Simulation summary

rev-vdW-DF2 run on two-layer WSSe stack with atomic planes Se, W, S, S, W, Se from bottom to top, under interlayer sliding from AbA BcB into AbA CaC stacking, out-of-plane pressure of 4 GPa, stacking labeled bottom to top, anions in uppercase (remark: not checked against measurements; sensitive to the choice of valence shells) finished: sliding barrier = 40.35 meV per unit cell, sliding barrier per area = 4.456 meV/Å², peak interlayer shear stress = 1197 MPa
one-shot HSE06 on r2SCAN+rVV10 orbitals and geometries run on free-standing (-111) slab of monoclinic (P21/c) ZrO2 with 6 cation layers, Zr-site Ga doping in the outermost metal layer, 2 Ga and 1 vacant O site per 44 Å² of film, uncapped (remark: not checked against measurements; the k-mesh can miss a band edge) finished: ionisation energy (face near the dopants) = 7.86 eV, ionisation energy (far face) = 7.59 eV, electron affinity (face near the dopants) = 2.69 eV, electron affinity (far face) = 2.42 eV, calculated band gap (counting any surface states) = 5.17 eV
TASK run on near-interface arsenic vacancy in the Al2O3/In-terminated InAs(001) stack, 2.0 Å into the InAs from interface 1, the upper cation-terminated (001) face of InAs against Al2O3, site bonded to 4 In (remark: one site in one model; one charge is only metastable; a nearby site is lower; a lower state of another sort isn't counted; includes a wider rearrangement of the stack; the defect moves or rebonds away from this site; not converged with the cell's size; the same calculation in HSE06 missed its lab check) finished: transition level above valence band of InAs (+2/+1) = -0.10 eV, transition level above valence band of InAs (+1/-1) = 0.91 eV
DFT-PBEsol run on single Ru adatom on Ta(110) with Mn in a quarter of its top layer (remark: not checked against measurements; the clean slab's structure differs between functionals; the added element's arrangement is assumed) finished: hopping diffusion barrier in the easiest direction = 1.199 eV, barrier for exchange with a surface atom = 0.310 eV
RPBE//rev-vdW-DF2 run on CH3CH(CH2)CH3 transfer from adsorbed CpAl(CH3CH(CH2)CH3)2 to the Al/Ir-terminated IrAl(110) surface to leave adsorbed CpAl(CH3CH(CH2)CH3) (remark: an adsorbate's ring lies on the surface, and has nearly left its metal) finished: activation barrier from the adsorbed reactant = 0.32 eV
DFT-r2SCAN run on In at the Rh Σ3 (112)[1-10] symmetric tilt GB (fcc), A = 0.71 nm² per solute (remark: not checked against measurements) finished: free-surface segregation energy from a substitutional site in bulk Rh (negative if bound) (solute at its most stable site on either fracture surface) = -1.57 eV
DFT-r2SCAN run on N on O's site with added H near the interface of amorphous HfO2 on amorphous In2O3, 2.3 Å into the amorphous In2O3 from interface 1 (remark: one site in one model; shallow levels aren't counted; the passivant doesn't stay bonded at the defect; includes a wider rearrangement of the stack; a more oxidized form may be more stable; its depth differs with its charge) finished: stable charge with the Fermi level at the VBM of amorphous In2O3 = 6 e, stable charge with the Fermi level at the CBM of amorphous In2O3 = 0.00 e
DFT-PBEsol run on Al substituting for Si at the (131) twin boundary in C54 TiSi2, 1.37 solute atoms per nm², with a the shortest axis and c the longest (remark: not checked against measurements) finished: segregation energy from the same sort of site in bulk TiSi2 (negative if bound) (most stable site) = -0.26 eV